Computed values

gaseous Nb(CH2)(CH3)2Cl2 by ωB97M-V//ωB97X-D3(BJ) (remark: a species has a lower, rearranged form) → ground-state spin multiplicity 2
gaseous Cr(CO)4(OH2)⁻, anion of: aquatetracarbonylchromium by ωB97M-V//ωB97X-D3(BJ) → ground-state spin multiplicity 2
gaseous VCpF⁺, cation of: (cyclopentadienyl)fluorovanadium by ωB97M-V//ωB97X-D3(BJ) → ground-state spin multiplicity 3
gaseous CoCp(PF3)⁺, cation of: (cyclopentadienyl)(trifluorophosphine)cobalt by ωB97M-V//ωB97X-D3(BJ) (remark: a ground state's spin is unsure) → ground-state spin multiplicity 4
gaseous Re(C2H5)Cl4 by ωB97M-V//ωB97X-V → ground-state spin multiplicity 3
gaseous Ag(MeCp)⁺, cation of: (methylcyclopentadienyl)silver by ωB97M-V//ωB97X-D3(BJ) → ground-state spin multiplicity 2
gaseous W(OH)4Br by ωB97M-V//ωB97X-D3(BJ) → ground-state spin multiplicity 2
gaseous IrF4I2 by ωB97M-V//ωB97X-D3(BJ) (remark: a species has a lower, rearranged form) → ground-state spin multiplicity 4
gaseous Ni(SiHCl2)Cl by ωB97M-V//ωB97X-D3(BJ) → ground-state spin multiplicity 1
gaseous Ru(CH3O)F4 by ωB97M-V//ωB97X-D3(BJ) → ground-state spin multiplicity 4